First-principles data

When a nitrogen-on-boron antisite in zinc-blende BN (charge -1, spin 1/2, about Cs symmetry, nucleus: B with 4 N at 1.51 to 1.59 Å, 1.51 Å from the atom with the most spin) is calculated with HSE06 (remark: in a test radical the isotropic part was over 25% off the all-electron value), the A(¹¹B) principal value (smallest in magnitude) is -1.29 MHz, the boron-11 HFC principal value (second largest in magnitude) is -7.11 MHz, the ¹¹B principal hyperfine component A_zz (largest in magnitude) is -8.83 MHz and the core-polarization contribution to the ¹¹B isotropic hyperfine coupling constant is 1.07 MHz.